* TaW2Mo intermetallic (F-43m): DFT-LDA lowest optical phonon at the zone centre (negative if imaginary) 173.6 cm⁻¹